DFT results

Calculations on TiRh2Cu (P4/mmm) with r2SCAN+rVV10 yield a mean atomic volume of 13 Å³ per atom. With DFT-r2SCAN, we obtain for CrB-type SrSi a bulk modulus of 47 GPa.